First-principles data

crystal  symmetry  theory  remark  result
Ni4MgSb  C2/m  MACE-MPA-0 (machine-learned potential)  doubtful; without LO-TO splitting  maximum zone-center phonon frequency (no LO-TO splitting) 281 cm⁻¹
NiIrBa$_{2}$O$_{6}$  Fm$\bar{3}$m  SevenNet-0 (machine-learned potential)  -  bulk modulus B 113 GPa